First-principles data

compound & symmetry & case & method & remark & ionization potential [eV] & experiment \\
\hline
GaAl2Sb3 & P3m1 & (11-20) surface, 6.6 Å film & PBEsol & - & 4.73 & - \\
Pb$_{5}$S$_{3}$Te$_{2}$ & R-3m, rhombohedral & (11-20)-oriented surface, 8.6-Å-thick slab & LDA & - & 4.76 & - \\
GeSiO4 & Cmmm & (100) surface, 12.3 Å film & PBE & - & 8.01 & - \\
α-cristobalite GeO2 & P41212 & (001) surface, 5.5 Å film & SCAN & - & 8.50 & - \\
Hf$_{2}$ZrS$_{3}$Se$_{3}$ & - & neutral S$_\text{Se}$ (next to 1 Hf and 2 Zr) in a sheet, periodic cell with 27 atoms & HSE06 & - & 6.33 & - \\
Ga$_{2}$AlPAs$_{2}$ & Imm2, orthorhombic & (010)-oriented surface, 12.0-Å-thick slab & PBE & - & 5.13 & - \\
rhombohedral bismuth telluride & R-3m, rhombohedral & 2D sheet, layer count 2 & LDA & - & 5.36 & Bi2Te3 (R-3m): ionisation energy 5.3 eV (photoemission threshold) \\
Mg2SO & P4/mmm & (110) surface, 4.9 Å film & PBE0@PBE & - & 7.26 & - \\
silica & I-4, tetragonal & (110)-oriented surface, 18.8-Å-thick slab & PBE+D3(BJ) & - & 8.12 & SiO2 (amorphous): ionisation energy 9.4 eV \\
ZrTiS$_{6}$ (zirconium titanium sulfide) & Pm, monoclinic & 2D sheet, layer count 2 & LDA & doubtful & 5.93 & - \\
In2Ga4SeS5 & Cm & sheet, 2 layers & PBE+D3(BJ) & doubtful & 5.81 & - \\
Ga3PSb2 & Imm2 & (010) surface, 6.3 Å film & PBE & - & 4.82 & - \\
scacchite (manganese chloride) & R-3m, rhombohedral & 2D sheet, 1 monolayer & LDA & not the ground state & 6.33 & - \\
Sb$_{4}$Se$_{3}$Te$_{3}$ & Pmn2$_{1}$, orthorhombic & 2D sheet, 1 monolayer & HSE06@PBE & - & 4.59 & - \\
anatase-type zirconium dioxide & - & (110)-oriented surface, 7.0-Å-thick slab & LDA & - & 6.13 & - \\
copper gallium telluride & R-3m, rhombohedral & (11-20)-oriented surface, 4.0-Å-thick slab & rSCAN & - & 5.42 & - \\
PbCdTe$_{2}$ (lead cadmium telluride) & R-3m, rhombohedral & (11-20)-oriented surface, 8.8-Å-thick slab & PBE & - & 4.71 & - \\
1T-HfS2 & P-3m1 & sheet, 1 layer & PBE0@PBE & - & 7.23 & - \\
chalcopyrite CuAlSe2 & I-42d & (110) surface, 8.0 Å film & RPBE & - & 5.13 & - \\
scandium niobate & Pmn2$_{1}$, orthorhombic & (100)-oriented surface, 6.8-Å-thick slab & PBEsol & - & 6.13 & - \\
BaMoS$_{4}$ (barium molybdenum sulfide) & I4$_{1}$/a, tetragonal & (001)-oriented surface, 12.2-Å-thick slab & PBEsol & - & 5.73 & - \\
Cs$_{2}$YAgF$_{6}$ (cesium yttrium silver fluoride) & Fm-3m, cubic & (110)-oriented surface, 13.3-Å-thick slab & r2SCAN+D3(BJ) & - & 5.99 & - \\
Si$_{5}$C & I-4m2, tetragonal & (100)-oriented surface, H-passivated thin film, t = 5.4 Å & r2SCAN+rVV10 & - & 4.25 & - \\
AgBiO$_{2}$ (silver bismuth oxide) & C2/m, monoclinic & (010)-oriented surface, 8.8-Å-thick slab & PBEsol & - & 4.63 & - \\